When Mo6Co7 (space group R-3m) (+1.6% biaxial strain in the (0001) plane) is calculated with EAM (force field), the energy relative to the unstrained structure is 7.873 meV atom⁻¹ and the mean in-plane stress (negative in compression) is 5.659 GPa. When tetragonal PbTiO3 (-2.25% axial strain in the [001] direction) is calculated with GGA-PBE, the energy relative to the unstrained structure is 0.854 meV atom⁻¹ and the uniaxial tensile stress (negative in compression) is -0.570 GPa. When glaserite-type K3NaCr2O8 (+2% axial strain in the [0001] direction) is calculated with GGA-PBEsol, the energy relative to the unstrained structure is 1.058 meV atom⁻¹ and the uniaxial tensile stress (negative in compression) is 1.215 GPa. We ran SCAN on cubic Ag2O (space group Pn-3m) (-1.5% biaxial strain in the (001) plane) and found that its energy relative to the unstrained structure is 1.210 meV atom⁻¹ and its mean in-plane stress (negative in compression) is -0.548 GPa. We ran PET-OMAD-S (machine-learned potential) on S1 Se1 V2 (space group Pmmn, #59) (-1.6% (010) biaxial strain) and found that its energy relative to the unstrained structure is 4.855 meV atom⁻¹ and its mean in-plane stress (negative in compression) is -3.542 GPa. When I2 Li4 Pb1 Se2 (space group P4/mmm, #123) (+1.2% axial strain in the [100] direction) is calculated with PET-MAD-S 1.6 (machine-learned potential), the energy relative to the unstrained structure is 0.342 meV atom⁻¹ and the uniaxial tensile stress (negative in compression) is 0.335 GPa. We ran rigid-ion Morse (force field) on Sr3Zr2TiO9 (space group Cmmm) (+1.5% shear strain between [010] and [100]) and found that its energy relative to the unstrained structure is 0.997 meV atom⁻¹ and its shearing stress is 1.566 GPa. When Cu2 Mg1 (space group I4/mmm, #139) (-3% axial strain in the [100] direction) is calculated with GGA-PBE (remark: doubtful), the energy relative to the unstrained structure is -1.707 meV atom⁻¹. We ran MACE-MPA-0 (machine-learned potential) on MgNiFe4O8 (space group R3m) (-2.4% biaxial strain in the (0001) plane, other dimensions held) (remark: not the ground state) and found that its energy relative to the unstrained structure is 15.48 meV atom⁻¹ and its mean in-plane stress (negative in compression) is -9.349 GPa. We ran PBE+D3 on In4 S1 Se1 Te2 (space group P3m1, #156) (-0.5% axial strain in the [11-20] direction) and found that its energy relative to the unstrained structure is 0.114 meV atom⁻¹ and its uniaxial tensile stress (negative in compression) is -0.244 GPa. When Pb1 S4 Sc2 (space group Pnma, #62) (+3% axial strain in the [001] direction) is calculated with GGA-PBE, the energy relative to the unstrained structure is 5.100 meV atom⁻¹ and the uniaxial tensile stress (negative in compression) is 2.552 GPa. We ran MACE-MPA-0 (machine-learned potential) on Hf1 O8 Ti1 Zr2 (space group C222, #21) (-2% axial strain in the [100] direction) and found that its energy relative to the unstrained structure is 2.237 meV atom⁻¹ and its uniaxial tensile stress (negative in compression) is -2.556 GPa. When Bi2 Sb4 Te9 (space group P-3m1, #164) (-4.5% (0001) biaxial strain) is calculated with PBE+D3(BJ), the energy relative to the unstrained structure is 28.68 meV atom⁻¹ and the mean in-plane stress (negative in compression) is -3.328 GPa. When B20 CoSi (space group P2_13, #198) (under biaxial strain of +1.5% in the (111) plane, other dimensions fixed) is calculated with GGA-PBE, the energy relative to the unstrained structure is 7.290 meV atom⁻¹ and the mean in-plane stress (negative in compression) is 7.130 GPa. When SnGe3Te4 (space group C2/m) (-3.6% uniaxial strain along [100]) is calculated with GGA-PBEsol, the energy relative to the unstrained structure is 7.012 meV atom⁻¹ and the uniaxial tensile stress (negative in compression) is -2.175 GPa. We ran PET-MAD-S 1.6 (machine-learned potential) on TiAl (space group P2/m) (+4.5% shear strain between [001] and [010]) and found that its energy relative to the unstrained structure is 7.844 meV atom⁻¹ and its shearing stress is 3.471 GPa. When galena (PbS) (space group Fm-3m, #225) (+1.2% axial strain in the [111] direction) is calculated with SCAN, the energy relative to the unstrained structure is 0.583 meV atom⁻¹ and the uniaxial tensile stress (negative in compression) is 0.679 GPa. We ran GGA-PBE on C6 Si5 Sn1 (space group P3m1, #156) (-3% (0001) biaxial strain) (remark: doubtful) and found that its energy relative to the unstrained structure is 34.70 meV atom⁻¹. When O3 Sr1 Ti1 (space group Amm2, #38) (+1% (010) biaxial strain) is calculated with r²SCAN, the energy relative to the unstrained structure is 2.528 meV atom⁻¹ and the mean in-plane stress (negative in compression) is 3.637 GPa. When MgAl2S4 (space group Pnma) (+1.5% biaxial strain in the (010) plane) is calculated with PET-OMat-S+D3(BJ) (machine-learned potential), the energy relative to the unstrained structure is 3.854 meV atom⁻¹ and the mean in-plane stress (negative in compression) is 2.189 GPa. When Mo2 Si6 W1 (space group C222, #21) (-0.8% axial strain in the [001] direction) is calculated with r²SCAN, the energy relative to the unstrained structure is 1.054 meV atom⁻¹ and the uniaxial tensile stress (negative in compression) is -3.108 GPa. When zinc-blende InAs (space group F-43m) (-2% biaxial strain in the (001) plane) is calculated with GGA-PBE (remark: doubtful: it includes the strain energy of another functional's geometry), the energy relative to the unstrained structure is 13.71 meV atom⁻¹. When Mg4 O8 Si1 Sn1 (space group P3m1, #156) (+0.5% axial strain in the [0001] direction) is calculated with MACE-MPA-0 (machine-learned potential), the energy relative to the unstrained structure is 0.222 meV atom⁻¹ and the uniaxial tensile stress (negative in compression) is 1.217 GPa. We ran SevenNet-l3i5 (machine-learned potential) on Ca1 Cd1 O3 Zn1 (space group P3m1, #156) (-4.5% (0001) biaxial strain) and found that its energy relative to the unstrained structure is 25.01 meV atom⁻¹ and its mean in-plane stress (negative in compression) is -5.966 GPa.